{"compound": "ZnTi₂O₄", "space_group": "Cmcm", "method": "r2SCAN", "crystal density [g/cm3]": 5.405, "⟨dNN⟩ [Å]": 2.034, "lattice constant a [Å]": 2.886, "lattice constant b [Å]": 9.563, "unit cell dimension c [Å]": 10.03, "⟨dNN⟩ (Zn site, 6-fold coordination) [Å]": 2.169}